According to DFT-PBEsol, Hf at the W position in GeSi3VW (Amm2, orthorhombic) (substitution level 1/6) has a density of states within about 0.4 eV of the Fermi level of 0.324 states/eV per atom.
According to DFT-r2SCAN, Sc4ZrN4 (I4/m) has a density of states within about 0.4 eV of the Fermi level of 0.335 states/eV per atom.
At the DFT-HSE06 level, the lanthanum indium germanide La4InGe (P2_1/m, monoclinic) shows a density of states within about 0.4 eV of the Fermi level of 0.820 states/eV per atom.
According to DFT-r2SCAN, a neutral Rh-on-Mg antisite in Mg-Rh-Ga compound Mg2RhGa (P6_3/mmc, hexagonal) (supercell size: 32 atoms) has a density of states within about 0.4 eV of the Fermi level of 0.437 states/eV per atom.
At the DFT-r2SCAN level, Ba2Bi3Pd4Sb (C222, orthorhombic) shows a density of states within about 0.4 eV of the Fermi level of 0.506 states/eV per atom.
At the DFT-r2SCAN level, a neutral Ca monovacancy (16-fold site) in Ca-Pt-Cu compound Ca3Pt7Cu2 (C2/m, monoclinic) (supercell size: 36 atoms) shows a density of states within about 0.4 eV of the Fermi level of 0.496 states/eV per atom.
At the r2SCAN+SOC level, the Mg-Y-Ru compound MgY6Ru5 (Immm, orthorhombic) shows a density of states within about 0.4 eV of the Fermi level of 0.597 states/eV per atom.
According to DFT-PBEsol, the Hf-Ni-Al compound HfNi4Al3 (R-3m, rhombohedral) has a density of states within about 0.4 eV of the Fermi level of 0.520 states/eV per atom.
At the vdW-DF3-opt2 level, 1T-NbTe2 (P-3m1) shows a density of states within about 0.4 eV of the Fermi level of 0.615 states/eV per atom.
At the MS-PBEl level, the strontium platinum silicide SrPt3Si2 (P6_3/mmc, hexagonal) (remark: doubtful) shows a density of states within about 0.4 eV of the Fermi level of 0.403 states/eV per atom.
At the DFT-PBEsol level, a neutral Ta monovacancy in Ta-Mo compound TaMo2 (I4/mmm, tetragonal) (supercell size: 27 atoms) shows a density of states within about 0.4 eV of the Fermi level of 0.654 states/eV per atom.
According to r2SCAN+SOC, AgIn3IrPtY3 (P3, trigonal) has a density of states within about 0.4 eV of the Fermi level of 0.517 states/eV per atom.